With transition-state theory on r²SCAN+rVV10, we obtain for the reaction O-H* + HfCl4 → O-HfCl3* + HCl at a full inhibitor layer of tris(dimethylamino)(methyl)silane (bound by SiMe(NMe2)3 + H* → SiC5H15N2* + C2H7N; 1.4 per nm²), less one molecule per cell, on amorphous SiO2 with 4.1 OH per nm² (1.45 nm² cell, gas at 10 Pa) (remark: not checked against measurements; one patch of a glass that a learned potential made; the slab has a lower form; with estimated vibrations) a log10(net TOF / s⁻¹) at 150 °C, without competing reactions of 4.1, a log10(net TOF / s⁻¹) at 250 °C, without competing reactions of 4.1 and a log10(net TOF / s⁻¹) at 350 °C, without competing reactions of 4.1.